DFT results

unsupported (001) nanosheet comprising 6 cationic layers of orthorhombic Pca21-Hf₀.₅Zr₀.₅O₂, polar axis c, Hf and Zr in alternate planes, 1×2 cell, with 2 × (OH⁻ added on the positive face and H⁺ added on the negative face), doped with 2 Nd for Hf and 1 O vacancy per 53 Å² cell, dopants in the outermost cation layer at the polarization's negative face by r2SCAN on r2SCAN+rVV10 geometries (remark: not checked against measurements) → Nd incorporation energy from hexagonal Nd₂O₃ with monoclinic HfO₂ formed -0.587 eV per Nd